NiAsO3(-121) surface [#1] | r²SCAN+U | E_surf 0.85 J/m2
ZrPtCu4 [F-43m], neutral Cu vacancy | r²SCAN | net moment change per monovacancy (ΔM_vac) 0.00 Bohr magnetons
ZrY3N4 [#65], neutral nitrogen vacancy (V_{N}) | r²SCAN | net moment change per monovacancy (ΔM_vac) 0.00 Bohr magnetons
Hg7RuAs16 [#1] | r²SCAN+rVV10 | cell volume per atom 24.1 Å^3/atom